First-principles data

r2SCAN+rVV10 with independent particles and HSE06's gap, at 1550 nm run on trigonal CsAu3S2 in P-3m1, gap: HSE06, wavelength: 1550, thickness: 500 finished: refractive index at 1550 nm, if that lies below the direct gap = 2.46, birefringence at 1550 nm, if that lies below the direct gap = 0.237